Calculated properties

compound; case; theory; remark; Al 2p3/2 binding energy shift relative to the substrate peak [eV]
bare α-Al2O3(0001); "surface Al atom (bonded to 3 O, and to C of the adsorbate; 0.4 Å above the adsorbate-free surface's top heavy atom) beside reacted GaEt3 (split into C4H10Ga (on Al and O) and C2H5 (on Al)), coverage 0.73 per nm²"; PBEsol ΔSCF on r2SCAN+rVV10 geometries; "its lab check passed, but had no case like this; other products may be lower"; 0.01